Simulation summary

ordered Zr₂Ge₀.₅Si₀.₅ in I422, tetragonal, -1.5% (100) biaxial strain | HISS | volume 19.1 Å³/atom
PbCd5Te5S in R3 | PET-OMAD-S (machine-learned potential) | volume 33.7 Å³/atom